Simulation summary

Within GGA-PBEsol, silicon substituting for indium in indium mononitride (InN) (charge +1) (remark: the host's gap nearly or wholly closes in this functional) is found to have a stretching force constant between Si and N (the nearest N) of 9.2 eV/Å² and a stretching force constant between Si and N (the 2nd to 4th nearest N) of 8.2 eV/Å².